PBEsol on HSE06 geometries gives a pair made of the Al vacancy and Zr at the Al position (V_Al–Zr_Al) in wurtzite aluminium nitride (charge -1, spin 1/2, about C1 symmetry, nucleus: Al with 4 N at 1.86 to 1.89 Å, 1.89 Å from the atom with the most spin) (remark: the sign means little, as η is near 1) a quadrupole coupling eQVzz/h of ²⁷Al of -4.03 MHz.